Simulation summary

MgCdGa (#62)
functional: r²SCAN+rVV10
density: 5.72 g/cm³
cohesive energy: 2.12 eV/atom
states at Fermi level: 0.247 per eV per atom

PbY5Te4 (I4/m)
functional: DFT-r2SCAN
bulk modulus: 63 GPa

Pt$_{3}$TlAs (#99)
functional: r²SCAN+rVV10
shear modulus: 58 GPa
Young's modulus: 154 GPa

TmZr3 (P63/mmc)
functional: DFT-r2SCAN
density: 7.43 g/cm³
states at Fermi level: 0.65 per eV per atom

CaAg$_{24}$Mg$_{7}$F$_{48}$ (#2)
functional: DFT-r2SCAN
formation energy: -2.00 eV per atom

Ni$_{3}$Si$_{2}$ (#63), point defect S$_{i}$
functional: DFT-r2SCAN
remark: with the framework broken
binding energy of one added S atom: -2.23 eV

Zr6NiSb2 (P-62m), (11-20) surface, no spin
functional: DFT-r2SCAN
surface energy: 1.63 J/m²

SmScO$_{3}$ (#62)
functional: a search for hops corrected in HSE06 (with a learned potential, which alone relaxed some or all structures)
migration barrier for interstitial H along the easiest path, by HSE06: 0.579 eV

TbAsTe (#62)
functional: DFT-r2SCAN
density: 7.80 g/cm³
energy above competing phases: 36 meV/atom
states at Fermi level: 0.17 per eV per atom

Th3Cu4P4O2 (I4/mmm)
functional: DFT-r2SCAN
density: 8.78 g/cm³
energy above competing phases: 59 meV/atom
cohesive energy: 5.68 eV/atom
states at Fermi level: 0.20 per eV per atom

Ba$_{3}$In$_{3}$Al$_{2}$ (#63)
functional: DFT-r2SCAN
shear modulus: 20 GPa
Young's modulus: 50 GPa

Dy$_{5}$Tl$_{3}$ (#140)
functional: DFT-r2SCAN
bulk modulus: 60 GPa

KTP-type RbSnO(AsO$_{4}$), (100) surface
functional: DFT-r2SCAN
remark: may be polar
surface energy: 0.96 J/m²

Mg$_{2}$SnSi(SO$_{4}$)$_{6}$ (#146)
functional: r²SCANh
magnetic moment: 0.00 μB per atom

OsNb$_{8}$Mo$_{3}$O$_{32}$ (#1)
functional: DFT-r2SCAN
volume: 14.0 Å³ per atom

(100)-oriented Sc$_{3}$AsTe$_{3}$ surface (#214)
functional: r²SCAN+rVV10
ionization energy: 4.92 eV

Sc$_{8}$Ni$_{7}$CuP$_{8}$H (#6), no spin
functional: DFT-r2SCAN
volume: 13.5 Å³ per atom

Ti4CN3 (R-3m), dilute Zr solute
functional: DFT-r2SCAN
heat of solution of Zr: -1.65 eV
heat of solution of Zr at saturation: 0.53 eV
change of volume by one atom of Zr: 5.9 Å³

Mg2VRh5B2 (P4/mbm)
functional: r²SCAN+rVV10
bulk modulus: 214 GPa

NaTaSiO5 (C2/c), (001) surface
functional: DFT-r2SCAN
surface energy: 1.28 J/m²

Ga2GeS (I-42d), (110) surface
functional: r²SCAN+rVV10
semilocal electron affinity: 3.97 eV
semilocal ionisation energy: 5.22 eV

BiTa$_{3}$O$_{9}$ (#62)
functional: DFT-HSE06
volume: 12.1 Å³ per atom

YNiC$_{2}$ (#38)
functional: DFT-r2SCAN
theoretical band gap: 0.00 eV

HgCd$_{2}$O$_{3}$ (#166)
functional: DD-RSH-CAM with spin-orbit coupling
theoretical excess of the least direct gap over the band gap by DD-RSH-CAM: 0.14 eV